r2SCAN meta-GGA gives the (100) surface of ScTi3O [Pm-3m] a surface energy per unit area of 1.4 J m⁻². r2SCAN meta-GGA predicts that the (01-1) surface of CoAu2O5 [P-1] has a surface energy per unit area of 0.4 J m⁻².